{"formula": "a-InGaZnO4 at a low density of 5.53 g/cm³", "case": "O atom (bonded to 2 In and 1 Zn; 3.76 Å from the defect) at interstitial H (charge +1; as a hydroxyl; nearest metals In at 2.5 Å, Zn at 2.6 Å, In at 2.6 Å, Zn at 2.7 Å and Ga at 2.9 Å)", "xc": "HSE06 on r²SCAN geometries", "remark": "such values missed their lab check; a learned potential made the glass; includes a lasting rearrangement of the glass", "nuclear quadrupole coupling constant C_Q of ¹⁷O [MHz]": 5.29}
{"formula": "a-SiO2 (4.1 OH/nm²)", "case": "reaction Ru(acac)2(CO)2 → Ru(acac)2(CO)* + CO (Ru(acac)2(CO)2 = bis(acetylacetonato)dicarbonylruthenium) at a full inhibitor layer of (dimethylamino)trimethylsilane (bound by SiMe3(NMe2) + H* → SiC3H9* + C2H7N; 2.8 per nm²), less one molecule per cell,, A = 1.45 nm², P = 10 Pa", "xc": "transition-state theory on ωB97M-V//r²SCAN+rVV10", "remark": "not checked against measurements; an unconfirmed saddle; crowded by its periodic images; one patch of a glass that a learned potential made; the slab has a lower form; with estimated vibrations", "lg(k/s⁻¹) for the reaction starting from the adsorbed state, 250 °C": -4.4}
{"formula": "Si", "sg": "Fd-3m", "case": "cleavage through a sheet of interstitial H in the (111) plane, 1.95 H per nm² or 1 per 4 primitive cells of the plane, neutral cell, cut between atomic planes 2.36 Å apart", "xc": "PBEsol on rescaled r²SCAN geometries", "remark": "not checked against measurements; may be of another magnetic state; may depend on the slab's thickness; less certain, as the guest may lift the face's reconstruction", "relaxed ΔW_sep per H atom (bulk-to-surface E_seg, negative if embrittling) [eV]": -1.70, "relative change in relaxed W_sep vs. the pure crystal [%]": -18.8, "relaxed work of separation W_sep (both surfaces combined) [J/m²]": 2.30}